Compound & Symmetry & Functional & Remark & Result \\
\hline
rhombohedral Ba6MgZnS8 & R32, No. 155 & r²SCAN & - & harmonic average of the effective mass of holes over crystal directions 0.755 m_0 \\
trigonal Mg2CdZnTe4 & P3m1, No. 156 & r²SCAN & - & harmonic average of the effective mass of holes over crystal directions 0.375 m_0 \\
RbCdInF6 & P312 & r2SCAN+D3(BJ)-ATM & doubtful & harmonic average of the effective mass of holes over crystal directions 7.102 m_0 \\
tetragonal CsInS2 & I-4m2, No. 119 & r²SCAN & doubtful & harmonic average of the effective mass of holes over crystal directions 1.387 m_0 \\
tetragonal Na2LiAlI4 & I4/mmm, No. 139 & WC & - & harmonic average of the effective mass of holes over crystal directions 0.155 m_0; Voigt–Reuss–Hill shear modulus 9.51 GPa; Hill Young's modulus E_H 24.46 GPa; elastic stiffness constant C11 44.84 GPa; elastic stiffness constant C12 5.06 GPa \\
trigonal TlPbGaF6 & P3, No. 143 & WC & - & harmonic average of the effective mass of holes over crystal directions 1.569 m_0 \\
SrGa2O4 & P21 & GGA-PBEsol & doubtful & harmonic average of the effective mass of holes over crystal directions 1.629 m_0 \\
trigonal Pb2MgS2Se & P-3m1, No. 164 & LDA (VWN) & doubtful: the gap is so narrow that the bands may be inverted & harmonic average of the effective mass of holes over crystal directions 0.234 m_0 \\
tetragonal BaCu2O4 & I41/a, No. 88 & LDA & doubtful & harmonic average of the effective mass of holes over crystal directions 3.697 m_0 \\
monoclinic InBi5S2Se2Te5 & Cm, No. 8 & r2SCAN+D3(BJ) & - & harmonic average of the effective mass of holes over crystal directions 0.277 m_0; energy of mixing ΔE_mix (reference states: Bi6S2Se2Te5 and In6S2Se2Te5, both in space group C2/m) 2.311 meV atom⁻¹ \\
tetragonal Cs2PbBr3I & I4mm, No. 107 & r²SCAN & - & harmonic average of the effective mass of holes over crystal directions 0.354 m_0 \\
tetragonal Al2Se2Te & I41md, No. 109 & r²SCAN & - & harmonic average of the effective mass of holes over crystal directions 1.593 m_0 \\